We ran optB86b-vdW on r2SCAN geometries on Ni on Al's site in IrAl in Pm-3m (remark: not checked against measurements; may not be converged with the cell's size) and found that its solution energy (against bulk Ni and bulk Al) is 1.34 eV.
When N trapped at a vacancy of Si in vanadium silicide VSi2 in P6222 (N uptake from NH3 with H2 evolution, at a site bordered by 1 Si and 3 V, counting the cost of creating the vacancy by moving one Si to its elemental phase) is calculated with PBEsol on rescaled r2SCAN geometries (remark: not checked against measurements), the solution energy (without zero-point energy) is 3.81 eV and the solution energy (with zero-point energy from r2SCAN) is 3.39 eV.
We ran RPBE on r2SCAN geometries on a Pt atom occupying a vanadium lattice site in vanadium nitride VN in P-6m2 (remark: not checked against measurements) and found that its solution energy (against bulk Pt and bulk V) is 5.84 eV.
We ran RPBE on r2SCAN geometries on a Nb atom occupying a W lattice site in tungsten nitride WN in Pm-3m (element-rich limits at μi = μi(pure element) or where a vacancy formation energy reaches zero, other compounds neglected) (remark: not checked against measurements) and found that its solution energy (W-rich, Nb from bulk Nb) is -0.83 eV and its solution energy (N-rich, Nb from bulk Nb) is -1.31 eV.
We ran r2SCAN+rVV10 on r2SCAN geometries on Mo interstitial in a-GeSe (charge q = +3, EF − E_VBM = Eg/2, mean of the per-cell minimum-energy sites) (remark: not checked against measurements; a learned potential made the glass) and found that its solution energy (against bulk Mo) is 1.19 eV and its solution energy (against a free Mo atom) is -4.80 eV.
We ran optB86b-vdW on r2SCAN geometries on a Mn atom occupying an Al lattice site in Rh-Al compound RhAl in Pm-3m (element-rich limits at μi = μi(pure element) or where a vacancy formation energy reaches zero, other compounds neglected) (remark: not checked against measurements) and found that its solution energy (Rh-rich, Mn from bulk Mn) is -0.63 eV and its solution energy (Al-rich, Mn from bulk Mn) is 1.10 eV.
When Hf on Nb's site in NbAl3 in I4/mmm (rich limits set by the pure elements or spontaneous vacancies, ignoring other compounds) is calculated with PBEsol on r2SCAN geometries (remark: not checked against measurements), the solution energy (Nb-rich, Hf from bulk Hf) is 0.27 eV and the solution energy (Al-rich, Hf from bulk Hf) is -1.43 eV.
When one H2 molecule in amorphous MgAl2O4 (at one cell's lowest site, centred 2.65 Å from the nearest atom of the undisturbed glass, closest contact H to O 2.46 Å) is calculated with r2SCAN+rVV10 (remark: not checked against measurements; a learned potential made the glass), the solution energy (from the free gas, negative if bound) is -0.04 eV and the zero-point correction to the solution energy is 0.10 eV.